Computed values

PBEsol gives MgZnY4O8 in F-43m a bulk modulus of 126 GPa.
PBEsol gives TiTaNb in I4mm a bulk modulus of 158 GPa.
PET-OMAD-S (machine-learned potential) gives PtCd2 in Cmcm a bulk modulus of 121 GPa.
PBEsol gives Sr3Ca3GeO8 in C2/m a bulk modulus of 103 GPa.
PBEsol predicts that Mg2TiSnO6 in R3 has a bulk modulus of 158 GPa.
PET-OMAD-S (machine-learned potential) predicts that MgZn3S2Te2 in R3m has a bulk modulus of 55 GPa.
rev-vdW-DF2 gives Hf4O in Pm-3m a bulk modulus of 148 GPa.
PBEsol gives InGaNSb in Pmn21 a bulk modulus of 78 GPa.
PBEsol gives B4AlP3As2 in R3m a bulk modulus of 128 GPa.
PET-OMat-S (machine-learned potential) predicts that BaNiLiGa in R3m has a bulk modulus of 36 GPa.
PET-OMat-S (machine-learned potential) predicts that Mn5Hg2S6Se in Imm2 (remark: not the ground state) has a bulk modulus of 54 GPa.
SevenNet-0 (machine-learned potential) gives Pb4SSe2Te in Cmmm a bulk modulus of 42 GPa.